DFT results

Task: estimate the HSE06@PBE result for a 2D sheet of monoclinic hafnium tin selenide HfSn2Se6 (space group C2/m, #12) (layer count 2).
Answer: ionization potential 6.27 eV

Task: estimate the r2SCAN+D3(BJ) result for a 2D sheet of m-gallium telluride (layer count 2).
Answer: ionization potential 5.16 eV
When GaTe (C2/m) is measured, the ionisation energy is 4.95 eV.

Task: estimate the DFT (r2SCAN) result for a 2D sheet of ordered In0.5Ga0.5S (remark: doubtful).
Answer: ionization potential 6.77 eV

Q: What does r2SCAN+rVV10 give for a 2D sheet of monoclinic ordered In0.75Ga0.25Te (space group Pm, #6) (1L nanosheet) (remark: doubtful)?
A: The ionization potential is 5.68 eV.

Task: estimate the revPBE result for the (11-20) face of rhombohedral potassium yttrium sulfide KYS2 (space group R-3m, #166) (thickness t = 4.1 Å).
Answer: ionization potential 5.21 eV

Q: What does DFT (r2SCAN) give for the (010) surface of In4AlGaAs6 (space group Cm) (12.6 Å film)?
A: The ionization potential is 5.08 eV.

Task: estimate the SCAN result for a 2D sheet of rhombohedral ordered In0.5Ga0.5Se (space group R3m, #160) (1L nanosheet) (remark: doubtful).
Answer: ionization potential 6.08 eV

Task: estimate the DFT (LDA) result for the (11-20) surface of wurtzite InSb (space group P63mc) (4.7 Å film).
Answer: ionization potential 5.06 eV
As measured, InSb (F-43m) has an ionisation energy of 4.9 eV.

Q: What does AM05 give for the (11-20) face of α-aluminum hydride (thickness t = 4.5 Å)?
A: The ionization potential is 6.12 eV.

Task: estimate the PBEsol+D3 result for a 2D sheet of 1T-tin diselenide (layer count 2).
Answer: ionization potential 6.05 eV

Task: estimate the revPBE+D3(BJ) result for a 2D sheet of Ge4H (outermost H replaced by Cl).
Answer: ionization potential 5.87 eV

Task: estimate the hybrid DFT (HSE06) result for a sheet of Sb2Se2Te (space group R3m) (2 layers) (remark: doubtful).
Answer: ionization potential 5.64 eV

Q: What does DFT-PBEsol give for the (010) face of monoclinic lanthanum yttrium scandium oxide LaYSc2O6 (space group Cm, #8) (thickness t = 3.4 Å)?
A: The ionization potential is 4.94 eV.

Q: What does HSEsol give for a 2D sheet of BiSb3Te6?
A: The ionization potential is 5.47 eV.

Q: What does PBE+D3(BJ) give for a 2D sheet of rhombohedral WSSe (space group R3m, #160) (layer count 3) (remark: doubtful)?
A: The ionization potential is 5.59 eV.

Q: What does hybrid DFT (HSE06) give for a S_Se (q = 0) center in a sheet of ordered GaSe0.5S0.5 (supercell of 32 atoms)?
A: The ionization potential is 6.55 eV.

Q: What does r2SCAN+D3(BJ) give for the (001) face of rocksalt sodium fluoride (thickness t = 4.5 Å)?
A: The ionization potential is 7.19 eV.

Q: What does HSEsol give for the (11-20) face of trigonal ordered Cd0.5Zn0.5Te (space group P3m1, #156) (thickness t = 9.0 Å)?
A: The ionization potential is 5.99 eV.

Task: estimate the DFT (LDA) result for a 2D sheet of monoclinic aluminum chloride (space group C2/m, #12) (layer count 3).
Answer: ionization potential 7.53 eV

Task: estimate the HSE03 result for the (001) surface of tetragonal scheelite BiVO4 (space group I41/a) (5.8 Å film).
Answer: ionization potential 8.02 eV

Q: What does HSEsol give for the (100) face of orthorhombic mercuric sulfate (space group Pmn2_1, #31) (thickness t = 16.4 Å)?
A: The ionization potential is 8.73 eV.

Q: What does MS2 give for the (110) face of chromatite (calcium chromate) (thickness t = 7.8 Å) (remark: doubtful)?
A: The ionization potential is 7.56 eV.

Task: estimate the RPBE result for the (110) face of zincblende Si0.5Ge0.5 (7.9 Å film with H-terminated surfaces).
Answer: ionization potential 4.61 eV

Task: estimate the r2SCAN+rVV10 result for a sheet of WMo3O12 (space group Amm2) (2 layers) (remark: doubtful).
Answer: ionization potential 8.08 eV